First-principles data

When the gas-phase dissociative ionization e⁻ + ScMe2(OH) → ScMe2 + OH⁺ + 2 e⁻ is calculated with r2SCAN-D4//ωB97X-D3(BJ) (remark: not checked against measurements), the 0 K thermochemical threshold energy is 18.36 eV. When the gas-phase dissociative ionization e⁻ + AlHMeCl → AlHCl⁺ + CH3 + 2 e⁻ is calculated with ωB97M-V//ωB97X-D3(BJ) (remark: not checked against measurements), the 0 K thermochemical threshold energy is 10.93 eV.